First-principles data

## amorphous In-Ga-Zn oxide (In:Ga:Zn = 10:1:1), In atom (neighbours O at 2.03, 2.09, 2.09 and 2.24 Å; nearest metal In at 3.15 Å; 2.23 Å from the defect) at an O vacancy (charge +1; the missing O was bonded to 3 In and 1 Zn; nearest metals In at 2.2 Å, In at 2.2 Å, Zn at 2.7 Å, In at 2.8 Å and Zn at 3.7 Å)
LAK on r2SCAN geometries results
remark: not checked against measurements; a learned potential made the glass; the isotropic part lacks core polarization; this form is never the stable one in HSE06
isotropic ¹¹⁵In HFCC: 201 MHz
smallest-magnitude eigenvalue of the In-115 hyperfine matrix: 179 MHz
¹¹⁵In hyperfine coupling tensor principal component (intermediate in magnitude): 182 MHz
strongest principal hyperfine coupling to the indium-115 nucleus: 242 MHz

## RuOI₂ + O⁻ channel of DEA to gaseous RuO₂I₂
ωB97M-V//ωB97X-D3(BJ) results
remark: not checked against measurements; unsure, as CCSD(T) disagrees; a ground state's spin is unsure
reaction threshold energy from thermochemistry at 0 K: 2.34 eV

## a-HfO₂ with a surface OH coverage of 6.7 per nm², reaction C4H10O3P* + H2O → BuPO3H2 + OH* at a full inhibitor layer of butylphosphonic acid (bound by BuPO3H2 + OH* → PC4H10O3* + H2O; 3.3 per nm²), lateral cell area: 1.19 nm²
optB88-vdW//r2SCAN+rVV10 results
remark: r2SCAN+rVV10 missed its lab check on layers' densities and losses; includes a rearrangement of the surface; one patch of a glass that a learned potential made; the saddle may be that of another motion
activation energy Ea referenced to the adsorbed state: 0.86 eV

## InGaZnO₄ (amorphous), O atom (neighbours Zn at 1.98 Å (which has 4 O), In at 2.11 Å (6 O), In at 2.14 Å (3 O), Zn at 2.22 Å (4 O); 3.5 Å from the defect) at an O vacancy holding one H (charge 0; as H on metal; the missing O was bonded to 1 In and 3 Zn; nearest metals In at 1.6 Å, Zn at 2.2 Å, Zn at 2.3 Å, Zn at 3.0 Å and In at 3.2 Å)
LAK on r2SCAN geometries results
remark: a learned potential made the glass; it may ionize in a larger cell; this form is never the stable one in HSE06
s-channel spin population in the atom's projector augmented-wave sphere: 0.007 electrons
l = 1 projected spin population in the atom's PAW augmentation sphere: 0.039 electrons

## gaseous SrO⁻, doublet, anion of: strontium monoxide
ωB97X-D3(BJ) results
Sr–O interatomic distance: 1.979 Å

## Al at the [12̄10](101̄1) STGB in hcp Ru (tilt axis [12̄10], boundary plane (101̄1)), replacing Ru at the most compressed boundary site, coverage of one solute atom per 0.66 nm²
r²SCAN results
remark: this method missed its lab check
solute binding energy relative to a substitutional site in bulk Ru, negative if bound: -0.51 eV

## sinoite (disilicon dinitride oxide), Hᵢ–N_O, charge -1, spin 1/2, about Cs symmetry, nucleus: N with 3 Si at 1.71 to 1.76 Å, 1.76 Å from the atom with the most spin, mean of 2 alike
r2SCAN on HSE06 geometries results
remark: this charge is never the stable one
¹⁴N nuclear quadrupole coupling constant: -2.10 MHz
∫(ρ↑ − ρ↓) dV over the atom's Voronoi cell: 0.041 electrons

## gaseous Ir(chd)⁻, triplet, anion of: (1,3-cyclohexadiene)iridium
ωB97X-D3(BJ) results
shortest distance from the central iridium atom to a ligand carbon atom: 2.126 Å
longest Ir–C distance from the central atom to a ligand: 2.134 Å

## bare Ag(111), ordered monolayer of the thiol C18H38S (R-SH → RS* + ½ H2, R = octadecyl)
optB88-vdW on rev-vdW-DF2 geometries results
remark: this kind of calculation missed its lab check; without the metal adatoms that real thiolates bind
SAM packing density with the lowest energy per adsorbate (3.97 vs 4.63 vs 5.56): 4.63 molecules/nm²

## amorphous In-Ga-Zn oxide (In:Ga:Zn = 1:3:6), O atom (bonded to 3 Zn at 1.86 to 1.92 Å) (the lower in coupling of 2 such), defect-free, quenched sample 1
r²SCAN results
remark: such values missed their lab check; a learned potential made the glass
¹⁷O quadrupole coupling constant (C_Q): 3.58 MHz
EFG asymmetry parameter η: 0.23

## RuAl (ruthenium aluminide) [No. 221], free-standing [100] NW (diameter 0.95 nm), modeled as a periodic Al₈Ru₈ cell of 16 atoms
PBEsol on rescaled r2SCAN geometries results
remark: this method missed its lab check on elements' work functions
WF: 4.39 eV

## elementary step CH₂* + * → CH* + H* on Mo₅Si₃(110) with Si termination
RPBE//rev-vdW-DF2 results
remark: not checked against measurements
energy of reaction with all species adsorbed separately: -0.02 eV